DFT results

We ran r²SCAN+D4 on IrTe6Br3 [R-3c] and found that its E_form is -0.28 eV/atom.